Simulation summary

[LAK with a full core hole on r2SCAN geometries] a-InGaZnO (In:Ga:Zn = 3:2:1), O atom (neighbours Ga at 1.91 Å (which has 5 O), In at 2.06 Å (6 O), In at 2.18 Å (6 O), In at 2.32 Å (6 O); 2.36 Å from the defect) at an O vacancy (charge +2; the missing O was bonded to 3 In and 1 Zn; nearest metals In at 2.3 Å, In at 2.3 Å, Zn at 2.5 Å, In at 2.5 Å and Ga at 3.4 Å), 1 eV broadening, energy scale calibrated to ZnO's measured peak (remark: not checked against measurements; a learned potential made the glass; includes a lasting rearrangement of the glass): peak cross-section of the O K-edge absorption (1st of 3 peaks) = 1.20 Mb, peak cross-section of the O K-edge absorption (2nd of 3 peaks) = 0.78 Mb, peak cross-section of the O K-edge absorption (3rd of 3 peaks) = 0.55 Mb
[r2SCAN with a full core hole] a-InGaZnO (In:Ga:Zn = 3:1:1), O atom (neighbours Ga at 1.91 Å (which has 4 O), Zn at 2.05 Å (4 O), In at 2.27 Å (5 O), In at 2.32 Å (5 O); 2.73 Å from the defect) at an O vacancy (charge 0; the missing O was bonded to 3 In; nearest metals In at 1.7 Å, In at 1.9 Å, In at 2.0 Å, In at 3.6 Å and Zn at 3.7 Å), 1 eV broadening, energy scale calibrated to ZnO's measured peak (remark: not checked against measurements; a learned potential made the glass): peak cross-section of the O K-edge absorption (1st of 2 peaks) = 1.17 Mb, peak cross-section of the O K-edge absorption (2nd of 2 peaks) = 0.78 Mb
[LAK with a full core hole on r2SCAN geometries] a-InGaZnO (In:Ga:Zn = 10:1:1), O atom (neighbours Ga at 1.94 Å (which has 5 O), In at 2.06 Å (5 O), In at 2.11 Å (6 O)), defect-free, quenched sample 4, rearranged to a lower form, 1 eV broadening, energy scale calibrated to ZnO's measured peak (remark: not checked against measurements; a learned potential made the glass): peak cross-section of the O K-edge absorption (1st of 2 peaks) = 1.00 Mb, peak cross-section of the O K-edge absorption (2nd of 2 peaks) = 0.67 Mb
[r2SCAN with a full core hole] indium gallium oxide (amorphous, 1 In per 2 Ga), O atom (of a hydroxyl; neighbours Ga at 1.92 Å (which has 4 O), In at 2.13 Å (6 O); H at 0.976 Å; 0.98 Å from the defect) at interstitial H (charge +1; as a hydroxyl; nearest metals Ga at 2.5 Å, In at 2.6 Å, Ga at 2.7 Å, Ga at 2.8 Å and In at 3.2 Å), 1 eV broadening, energy scale calibrated to ZnO's measured peak (remark: not checked against measurements; a learned potential made the glass): peak cross-section of the O K-edge absorption (1st of 2 peaks) = 1.46 Mb, peak cross-section of the O K-edge absorption (2nd of 2 peaks) = 0.48 Mb
[r2SCAN with half a core hole] indium zinc oxide (amorphous, 1 In per 2 Zn), O atom (neighbours Zn at 2.04 Å (which has 4 O), In at 2.11 Å (5 O), In at 2.19 Å (5 O), In at 2.33 Å (6 O)), defect-free, quenched sample 2, 1 eV broadening, energy scale calibrated to ZnO's measured peak (remark: not checked against measurements; a learned potential made the glass): peak cross-section of the O K-edge absorption (1st of 2 peaks) = 1.01 Mb, peak cross-section of the O K-edge absorption (2nd of 2 peaks) = 0.89 Mb
[r2SCAN with half a core hole] glassy In2O3, O atom (neighbours In at 2.09 Å (which has 5 O), In at 2.18 Å (6 O), In at 2.22 Å (6 O), In at 2.27 Å (6 O)), defect-free, quenched sample 7, 1 eV broadening, energy scale calibrated to ZnO's measured peak (remark: not checked against measurements; a learned potential made the glass): peak cross-section of the O K-edge absorption (1st of 2 peaks) = 1.22 Mb, peak cross-section of the O K-edge absorption (2nd of 2 peaks) = 1.10 Mb
[r2SCAN with half a core hole] a-InGaZnO (In:Ga:Zn = 2:1:2), O atom (of a hydroxyl; neighbours Zn at 2.07 Å (which has 4 O), In at 2.27 Å (6 O), In at 2.37 Å (6 O); H at 0.970 Å; 0.97 Å from the defect) at interstitial H (charge +1; as a hydroxyl; nearest metals Zn at 2.4 Å, In at 2.7 Å, In at 2.7 Å, In at 2.8 Å and Zn at 2.9 Å), 1 eV broadening, energy scale calibrated to ZnO's measured peak (remark: not checked against measurements; a learned potential made the glass): peak cross-section of the O K-edge absorption (1st of 2 peaks) = 1.30 Mb, peak cross-section of the O K-edge absorption (2nd of 2 peaks) = 1.08 Mb
[r2SCAN with a full core hole] amorphous InGaZnO4 of low density (5.53 g/cm³), O atom (of a hydroxyl; neighbours Zn at 2.03 Å (which has 4 O), Zn at 2.05 Å (4 O), In at 2.47 Å (6 O); H at 0.968 Å; 0.97 Å from the defect) at interstitial H (charge +1; as a hydroxyl; nearest metals Zn at 2.5 Å, Zn at 2.5 Å, In at 2.8 Å, Zn at 3.4 Å and In at 3.5 Å), 1 eV broadening, energy scale calibrated to ZnO's measured peak (remark: not checked against measurements; a learned potential made the glass): peak cross-section of the O K-edge absorption (1st of 3 peaks) = 1.56 Mb, peak cross-section of the O K-edge absorption (2nd of 3 peaks) = 0.87 Mb, peak cross-section of the O K-edge absorption (3rd of 3 peaks) = 0.46 Mb
[r2SCAN with a full core hole] a-InGaZnO (In:Ga:Zn = 1:3:6), O atom (neighbours Ga at 1.83 Å (which has 4 O), Zn at 1.92 Å (4 O), Zn at 1.93 Å (4 O)), defect-free, quenched sample 8, 1 eV broadening, energy scale calibrated to ZnO's measured peak (remark: not checked against measurements; a learned potential made the glass): peak cross-section of the O K-edge absorption (1st of 3 peaks) = 1.16 Mb, peak cross-section of the O K-edge absorption (2nd of 3 peaks) = 0.92 Mb, peak cross-section of the O K-edge absorption (3rd of 3 peaks) = 0.41 Mb
[LAK with a full core hole on r2SCAN geometries] a-InGaZnO (In:Ga:Zn = 2:1:3), O atom (neighbours Ga at 1.84 Å (which has 4 O), In at 2.13 Å (5 O), In at 2.15 Å (5 O); 2.36 Å from the defect) at an O vacancy (charge 0; the missing O was bonded to 1 In, 1 Ga and 2 Zn; nearest metals Zn at 1.6 Å, Zn at 1.6 Å, In at 2.0 Å, Ga at 2.3 Å and Zn at 3.3 Å), 1 eV broadening, energy scale calibrated to ZnO's measured peak (remark: not checked against measurements; a learned potential made the glass): peak cross-section of the O K-edge absorption (the only peak) = 0.94 Mb
[r2SCAN with half a core hole] a-InGaZnO (In:Ga:Zn = 4:1:1), O atom (of a hydroxyl; neighbours In at 2.09 Å (which has 5 O), In at 2.28 Å (6 O), In at 2.41 Å (6 O); H at 0.972 Å; 0.97 Å from the defect) at interstitial H (charge +1; as a hydroxyl; nearest metals In at 2.5 Å, In at 2.5 Å, In at 2.8 Å, In at 3.0 Å and In at 3.3 Å), 1 eV broadening, energy scale calibrated to ZnO's measured peak (remark: not checked against measurements; a learned potential made the glass): peak cross-section of the O K-edge absorption (1st of 2 peaks) = 1.14 Mb, peak cross-section of the O K-edge absorption (2nd of 2 peaks) = 0.89 Mb
[LAK with a full core hole on r2SCAN geometries] a-InGaZnO (In:Ga:Zn = 1:4:1), O atom (neighbours Ga at 1.93 Å (which has 5 O), Zn at 1.98 Å (4 O), Ga at 1.98 Å (5 O), Ga at 2.05 Å (5 O)), defect-free, quenched sample 7, 1 eV broadening, energy scale calibrated to ZnO's measured peak (remark: not checked against measurements; a learned potential made the glass): peak cross-section of the O K-edge absorption (1st of 2 peaks) = 1.23 Mb, peak cross-section of the O K-edge absorption (2nd of 2 peaks) = 0.92 Mb
[LAK with a full core hole on r2SCAN geometries] amorphous In-Zn oxide (In:Zn = 5:1), O atom (neighbours Zn at 2.04 Å (which has 4 O), In at 2.07 Å (5 O), In at 2.16 Å (6 O), In at 2.52 Å (6 O); 2.38 Å from the defect) at an O vacancy (charge +2; the missing O was bonded to 4 In; nearest metals In at 2.4 Å, In at 2.4 Å, In at 2.5 Å, In at 2.6 Å and Zn at 3.7 Å), 1 eV broadening, energy scale calibrated to ZnO's measured peak (remark: not checked against measurements; a learned potential made the glass): peak cross-section of the O K-edge absorption (1st of 4 peaks) = 0.90 Mb, peak cross-section of the O K-edge absorption (2nd of 4 peaks) = 0.76 Mb, peak cross-section of the O K-edge absorption (3rd of 4 peaks) = 0.53 Mb, peak cross-section of the O K-edge absorption (4th of 4 peaks) = 0.40 Mb
[LAK with a full core hole on r2SCAN geometries] a-InGaZnO (In:Ga:Zn = 2:3:1), O atom (neighbours Ga at 1.84 Å (which has 4 O), Ga at 1.86 Å (4 O), Zn at 2.01 Å (5 O)), defect-free, quenched sample 3, 1 eV broadening, energy scale calibrated to ZnO's measured peak (remark: not checked against measurements; a learned potential made the glass): peak cross-section of the O K-edge absorption (1st of 3 peaks) = 0.80 Mb, peak cross-section of the O K-edge absorption (2nd of 3 peaks) = 1.20 Mb, peak cross-section of the O K-edge absorption (3rd of 3 peaks) = 0.38 Mb
[LAK with a full core hole on r2SCAN geometries] amorphous Ga-Zn oxide (Ga:Zn = 5:1), O atom (neighbours Ga at 1.82 Å (which has 4 O), Ga at 1.83 Å (4 O), Zn at 2.02 Å (5 O)), defect-free, quenched sample 3, 1 eV broadening, energy scale calibrated to ZnO's measured peak (remark: not checked against measurements; a learned potential made the glass): peak cross-section of the O K-edge absorption (1st of 2 peaks) = 1.35 Mb, peak cross-section of the O K-edge absorption (2nd of 2 peaks) = 0.39 Mb
[r2SCAN with a full core hole] amorphous In-Ga-Zn oxide (In:Ga:Zn = 1:2:1), O atom (neighbours Ga at 1.95 Å (which has 4 O), Ga at 1.95 Å (4 O), In at 2.25 Å (5 O), Zn at 2.32 Å (4 O); 1.58 Å from the defect) at an O vacancy (charge +2; the missing O was bonded to 1 In, 1 Ga and 1 Zn; nearest metals Ga at 1.9 Å, Zn at 2.1 Å, In at 3.0 Å, In at 3.1 Å and In at 3.4 Å), 1 eV broadening, energy scale calibrated to ZnO's measured peak (remark: not checked against measurements; a learned potential made the glass; the structure isn't a minimum in HSE06; includes a lasting rearrangement of the glass): peak cross-section of the O K-edge absorption (1st of 3 peaks) = 1.27 Mb, peak cross-section of the O K-edge absorption (2nd of 3 peaks) = 0.82 Mb, peak cross-section of the O K-edge absorption (3rd of 3 peaks) = 0.43 Mb